According to transition-state theory on r²SCAN+rVV10 (no better than guessing on published processes), the initial uptake of MoCl5 after the inhibitor aniline (100 Pa; a full layer wherever it stays) on clean Ru(0001) vs. amorphous SiO2 with 4.1 OH/nm² (precursor pressure of 10 Pa) (remark: this method missed its lab check on sticking probabilities; first steps on ideal surfaces, not a film's selectivity; one patch of a glass that a learned potential made; the slab has a lower form; this approach missed its lab check on selectivity; uptake on Ru(0001) may be too high; uptake on SiO2 may be too low) has a decadic logarithm of the uptake rate ratio r(Ru(0001))/r(SiO2) at 250 °C of 1.0, a decadic logarithm of the uptake rate ratio r(Ru(0001))/r(SiO2) at 400 °C of 1.8 and a decadic logarithm of the uptake rate ratio r(Ru(0001))/r(SiO2) at 550 °C of 2.2.